First-principles data

| crystal | functional | remark | energy barrier for the surface reaction from the adsorbed initial state [eV] |
|---|---|---|---|
| surface reaction CH3CNCH2_ads → CH3CNCH_ads + H_ads on IrAl(110), Al/Ir termination | r2SCAN+rVV10//rev-vdW-DF2 | the same calculation in rev-vdW-DF2 missed its lab check | 0.37 |